* O vacancy with added F near the SiO2/4H-SiC(11-20) interface, depth in a-SiO2 = 0.6 Å, relative to interface 1: HISS (remark: one site in one model; a metastable level in HSE06; the same calculation in HSE06 missed its lab check) ε(+1/0) − E_VBM, 4H-SiC 3.33 eV, ε(0/-1) − E_VBM, 4H-SiC 2.21 eV